Computed values

cubic lead(II) titanate was studied in PBE0, where its theoretical energy band gap equals 3.4 eV.
ordered Sn0.125Si0.375Ge0.5 (P-4m2) (uniaxial strain ε = +0.8% along [001]) was studied in GFN1-xTB (tight binding) (remark: doubtful: the gap is so narrow that the bands may be inverted), where its direction-averaged hole mass mh (harmonic mean) equals 0.127 mₑ.